With BLYP, we obtain for a Li-on-Cu substitution (LiCu) in trigonal CoNiCuAl2 in P3m1, no. 156 (1 in every 6 substituted) a density of states within about 0.4 eV of the Fermi level of 0.577 states/eV per atom. With r2SCAN+SOC, we obtain for a Sn-on-As substitution (SnAs) in hexagonal LaAuAs in P6_3/mmc, no. 194 (1 in every 8 substituted) a density of states within about 0.4 eV of the Fermi level of 0.602 states/eV per atom. Calculations on S substituting for O (next to 2 Ru and 1 W) in RuWO5 in Amm2 (1 in 20) with AM05 (remark: doubtful: the cells may differ in a second way, such as a distortion that only some of them made, so their differences needn't come from the stated change) yield a density of states within about 0.4 eV of the Fermi level of 0.244 states/eV per atom. Calculations on a Pb-on-Bi substitution (PbBi) (5-fold site) in orthorhombic Ba2Ag4Bi3Sb in C222, no. 21 (1 in every 9 substituted) with DFT-HSE06 yield a density of states within about 0.4 eV of the Fermi level of 0.321 states/eV per atom. Calculations on a neutral Ta monovacancy (VTa) in orthorhombic TaNiP in Pnma, no. 62 (24-atom simulation cell) with DFT-r2SCAN yield a density of states within about 0.4 eV of the Fermi level of 0.443 states/eV per atom. With rVV10, we obtain for Lu substituting for Hf in HfZr3STe7 in P3m1 (1 in 4) a density of states within about 0.4 eV of the Fermi level of 0.288 states/eV per atom. With optPBE-vdW, we obtain for orthorhombic NbPt2 in Immm, no. 71 a density of states within about 0.4 eV of the Fermi level of 0.593 states/eV per atom. With optB88-vdW, we obtain for a Mn-on-Ta substitution (Mn_Ta) in C15 TaV2 (1 in every 8 substituted) (remark: doubtful: the run may have ended in a false, metastable or unconverged electronic or spin state) a density of states within about 0.4 eV of the Fermi level of 1.244 states/eV per atom, a net spin moment of the cell of 0.000 μB and a largest spin moment on one atom of 0.004 μB. Calculations on a neutral interstitial Cu atom (Cu_i) in orthorhombic W2TiMoTe8 in Pmm2, no. 25 (24-atom simulation cell) with r2SCAN-L yield a density of states within about 0.4 eV of the Fermi level of 0.311 states/eV per atom. With PBEsol+SOC, we obtain for rhombohedral Ni2Se3 in R-3c, no. 167 a density of states within about 0.4 eV of the Fermi level of 0.593 states/eV per atom. Calculations on a Li-on-Zn substitution (LiZn) (site 3 of 3) in monoclinic Sr5Zn6 in C2/m, no. 12 (1 in every 18 substituted) with DFT-PBEsol yield a density of states within about 0.4 eV of the Fermi level of 0.843 states/eV per atom. Calculations on hexagonal ZrPtSi in P6_3mc, no. 186 with TM yield a density of states within about 0.4 eV of the Fermi level of 0.266 states/eV per atom. Calculations on Zn substituting for Au (8-fold site) in Sr3Au9Ag2 in C2/m (1 in 18) with DFT-HSE06 yield a density of states within about 0.4 eV of the Fermi level of 0.250 states/eV per atom. With TM, we obtain for a neutral Si interstitial in La2Rh3GaSi4 in P-4m2 (30-atom cell) a density of states within about 0.4 eV of the Fermi level of 0.468 states/eV per atom. Calculations on Zn substituting for Au in TaFe4Au in F-43m (1 in 4) with DFT-r2SCAN yield a density of states within about 0.4 eV of the Fermi level of 0.709 states/eV per atom, a spin polarisation near the Fermi level of -34.19 %, a net spin moment of the cell of 34.23 μB and a largest spin moment on one atom of 2.509 μB. Calculations on tetragonal ScRuFe2C in P4/mmm, no. 123 with HSEsol yield a density of states within about 0.4 eV of the Fermi level of 0.428 states/eV per atom, a spin polarisation near the Fermi level of -14.88 % and a largest spin moment on one atom of 2.651 μB. Calculations on orthorhombic HfTi5NbN7 in Imm2, no. 44 with mBEEF yield a density of states within about 0.4 eV of the Fermi level of 0.415 states/eV per atom. With DFT-HSE06, we obtain for a neutral Sb monovacancy (VSb) (site 1 of 2) in monoclinic Sc6AsP2Sb3 in C2/m, no. 12 (36-atom simulation cell) a density of states within about 0.4 eV of the Fermi level of 0.240 states/eV per atom. With MS1, we obtain for monoclinic Pd2Ni3 in Pm, no. 6 a density of states within about 0.4 eV of the Fermi level of 0.590 states/eV per atom, a spin polarisation near the Fermi level of -44.88 % and a largest spin moment on one atom of 1.124 μB. With DFT-r2SCAN, we obtain for a neutral Cu-on-Al antisite (CuAl) (site 1 of 6) in tetragonal Ru2Ni3CuAl6 in P4mm, no. 99 (48-atom simulation cell) a density of states within about 0.4 eV of the Fermi level of 0.437 states/eV per atom. With DFT-HSE06, we obtain for a neutral Ir vacancy (site 3 of 3) in Sr2Ir4InSb3 in P-4m2 (40-atom cell) a density of states within about 0.4 eV of the Fermi level of 0.412 states/eV per atom. With rev-vdW-DF2, we obtain for a neutral Al monovacancy (VAl) (12-fold site) in tetragonal ScCoAl5 in P4/mmm, no. 123 (28-atom simulation cell) a density of states within about 0.4 eV of the Fermi level of 0.389 states/eV per atom. Calculations on a neutral V vacancy in Hf3VC4 in Pm-3m (32-atom cell) with DFT-r2SCAN yield a density of states within about 0.4 eV of the Fermi level of 0.249 states/eV per atom. Calculations on a N-on-C substitution (NC) in hexagonal ScZrSnC in P-6m2, no. 187 (1 in every 8 substituted) with DFT-PBEsol yield a density of states within about 0.4 eV of the Fermi level of 0.333 states/eV per atom.